With harmonic transition-state theory on RPBE//rev-vdW-DF2, we obtain for the reaction RuO(acac)* → Ru(acac)* + O* on Ru(10-15) (acac: acetylacetonate) a log₁₀ of the forward rate constant k_f (s⁻¹) at 200 °C of 6.8, a log₁₀ of the forward rate constant k_f (s⁻¹) at 300 °C of 7.9, a log₁₀ of the forward rate constant k_f (s⁻¹) at 400 °C of 8.7 and a log10 of the backward rate constant in site⁻¹ s⁻¹ at 300 °C and unit coverages of 5.1.